Computed values

rev-vdW-DF2 gives Ir(MeCp)(chd) adsorbed on Ir(211) precovered with 1.6 (MeCp) per nm² (1.82 nm² cell, chd: 1,3-cyclohexadiene) (remark: an adsorbate's ring lies on the surface, and has nearly left its metal) a net adsorbate charge (Bader partitioning of the electron density) of -0.44 e, a ΔWF on adsorption of -0.27 eV and a highest adsorbate normal-mode frequency (harmonic approximation) of 3109 cm^-1.
r2SCAN+rVV10 gives C2H4 on the clean wurtzite ZnO(10-10) surface (coverage 0.75 per nm², intact) a Bader net charge on the adsorbed molecule or its fragments of 0.11 e and an adsorbate-induced shift of the vacuum level of -0.48 eV.
rev-vdW-DF2 predicts that SiH4/(CH3)3CN-covered tetragonal MoSi2(112) (Si-terminated, 2.4 (CH3)3CN/nm²) (1.65 nm² cell) has a net adsorbate charge (Bader partitioning of the electron density) of 0.00 e, a ΔWF on adsorption of 0.05 eV and a highest adsorbate normal-mode frequency (harmonic approximation) of 2175 cm^-1.
rev-vdW-DF2 gives Si2H6 adsorbed on Si-terminated MnP-type RhSi(011) (axes b < a < c) precovered with 4.4 CH2CHCH2 per nm² (1.58 nm² cell) (remark: an adsorbed state may be short-lived) a net adsorbate charge (Bader partitioning of the electron density) of 0.00 e, a ΔWF on adsorption of 0.02 eV and a highest adsorbate normal-mode frequency (harmonic approximation) of 2180 cm^-1.
rev-vdW-DF2 predicts that (CH3)3CNH2* on Cl-precovered Ru(0001), 5.9 Cl nm⁻² (1.02 nm² cell) has a net adsorbate charge (Bader partitioning of the electron density) of 0.16 e, a ΔWF on adsorption of -0.73 eV and a highest adsorbate normal-mode frequency (harmonic approximation) of 3336 cm^-1.
rev-vdW-DF2 predicts that CHCN on Al/Ru-terminated RuAl(110) has a net adsorbate charge (Bader partitioning of the electron density) of -1.35 e, a work-function difference between the surface with and without the adsorbate, one adsorbate per 1.01 nm² of -0.09 eV and a highest adsorbate normal-mode frequency (harmonic approximation) of 2980 cm^-1.
rev-vdW-DF2 predicts that CH3CH2OH adsorbed on Rh(111) precovered with 3.0 PF3 per nm² (1.01 nm² cell) has a net adsorbate charge (Bader partitioning of the electron density) of 0.10 e, a ΔWF on adsorption of -0.57 eV and a highest adsorbate normal-mode frequency (harmonic approximation) of 3550 cm^-1.
rev-vdW-DF2 predicts that CH3CH(CH3)O adsorbed on the Co(0001) surface has a net adsorbate charge (Bader partitioning of the electron density) of -0.54 e, a work-function difference between the surface with and without the adsorbate, one adsorbate per 0.85 nm² of -0.86 eV and a highest adsorbate normal-mode frequency (harmonic approximation) of 3014 cm^-1.
rev-vdW-DF2 predicts that SiH3 adsorbed on Mo(321) precovered with 3.6 N(CH3)2 per nm² (1.11 nm² cell) (remark: an adsorbed state may be short-lived) has a net adsorbate charge (Bader partitioning of the electron density) of -0.71 e, a ΔWF on adsorption of 0.08 eV and a highest adsorbate normal-mode frequency (harmonic approximation) of 2024 cm^-1.
r2SCAN+rVV10 gives NH2 on GaAs(110) with OH on all top Ga sites and H on all top As sites, one per site (coverage 0.74 per nm², intact) (remark: the surface is metastable, as it has a lower form; at best metastable, as a reacted form is lower in r2SCAN+rVV10; a bond of the surface opens) a Bader net charge on the adsorbed molecule or its fragments of -0.36 e, an adsorbate-induced shift of the vacuum level of -0.19 eV and an absolute Hirshfeld spin moment of the adsorbate of 0.26 Bohr magnetons.
r2SCAN+rVV10 gives MoCl5 adsorbed on θ-TaN(0001) terminated by a complete layer of NH at the sites of the next N (coverage 1.12 per nm², intact) (remark: the program warned about an electronic state; an idealized termination) a Bader net charge on the adsorbed molecule or its fragments of -0.81 e, an adsorbate-induced work-function shift, Δφ of 2.87 eV and an absolute Hirshfeld spin moment of the adsorbate of 1.94 Bohr magnetons.